First-principles data

[HSE] Si on N's site with added H near the interface of Si3N4 on the polar faces of GaN, 3.9 Å into the GaN from interface 1, the Ga face, (0001), of GaN against Si3N4 (remark: one site in one model; its depth differs with its charge): net spin moment (charge state +2) = 0.00 μB
[HSE] interstitial H near the interface of SiO2 on the polar faces of Al0.25Ga0.75N, 0.0 Å into the amorphous SiO2 from interface 2, the N face, (000-1), of Al0.25Ga0.75N against SiO2, bonded to 1 O at charge +1, bonded to 1 N at charge -1 (remark: one site in one model; the H stays a proton, with its electrons on the stack's own atoms): net spin moment (charge state -1) = 0.00 μB, length of the H atom's shortest bond, to N (charge state -1) = 1.025 Å, intrinsic atomic orbital (IAO) charge of the H atom (charge state -1) = 0.33 e
[HSE] an N vacancy near the interface of Al2O3 on Al0.25Ga0.75N(0001), 3.5 Å into the Al0.25Ga0.75N from interface 2, the N face, (000-1), of Al0.25Ga0.75N against Al2O3, at a site bonded to 4 Ga (remark: one site in one model): net spin moment (charge state 0) = 1 μB, shortest distance across the vacancy, Ga-Ga (charge state 0) = 2.89 Å, largest Hirshfeld spin of one atom, on Ga (charge state 0) = 0.15 μB
[HSE] interstitial hydrogen near the interface between GeO2 and Ge(110), amorphous GeO2 layer, 0.9 Å away from interface 2, bonded to 1 oxygen atom(s) when the charge is +1 and 1 when it is -1 (remark: one site in one model; the H stays a proton, with its electrons on the stack's own atoms): net spin moment (charge state -1) = 0.00 μB, length of the H atom's shortest bond, to O (charge state -1) = 0.976 Å, intrinsic atomic orbital (IAO) charge of the H atom (charge state -1) = 0.34 e